Computed values

the pre-reaction complex of the gas-phase protolysis W(OH)Cl5 + H2O → W(OH)2Cl4 + HCl (singlet) was studied in ωB97X-D3(BJ), where its S − S(separated reactants) at 298 K and 1 bar equals -130.8 J/(mol K), its hydrogen–oxygen interatomic distance for the additional bond joining the reactants equals 1.50 Å, its order of the additional hydrogen-oxygen bond between the two reacting species from Mayer analysis equals 0.23 and its Hirshfeld fragment charge (first reactant) equals -0.16 e.
the reactant complex of the gas-phase addition Mo((CH3)3CN)2(N(CH3)2)2 + BH3 → MoH(BH2NC(CH3)3)((CH3)3CN)(N(CH3)2)2 (singlet) was studied in ωB97X-D3(BJ), where its S − S(separated reactants) at 298 K and 1 bar equals -175.0 J/(mol K), its molybdenum–boron interatomic distance for the additional bond joining the reactants equals 2.55 Å, its order of the additional molybdenum-boron bond between the two reacting species from Mayer analysis equals 0.16, its nitrogen–boron interatomic distance for the additional bond joining the reactants equals 1.56 Å, its order of the additional nitrogen-boron bond between the two reacting species from Mayer analysis equals 0.74 and its Hirshfeld fragment charge (first reactant) equals 0.29 e.
the reactant complex of the gas-phase reaction Ru(cymene) + C6H5OH → RuH(OC6H5)(cymene) (triplet; second reactant: a molecular model of a phenolic hydroxyl; surface modeled: an oxidised carbon mask, or a resist; cymene: p-cymene) was studied in ωB97X-D3(BJ) (ωB97X-V for some structures), where its S − S(separated reactants) at 298 K and 1 bar equals -189.0 J/(mol K).
the reactant complex of the gas-phase protolysis Rh(MeCp)(chd) + HCOOH → Rh(HCOO)(chd) + MeCpH (singlet; MeCpH: 1-methylcyclopentadiene, chd: 1,3-cyclohexadiene) was studied in ωB97X-D3(BJ), where its S − S(separated reactants) at 298 K and 1 bar equals -155.4 J/(mol K) and its Hirshfeld fragment charge (first reactant) equals 0.06 e.